Calculated properties

With ωB97X-D3(BJ), we obtain for gaseous SiHBr2I⁻ (doublet, anion of: dibromoiodosilane) a largest angle subtended at Si by Br and H of 101 deg, a smallest angle subtended at silicon by its bromine and iodine neighbours of 101 deg, a largest angle subtended at Si by Br and I of 152 deg and a H-Si-I bond angle of 95 deg.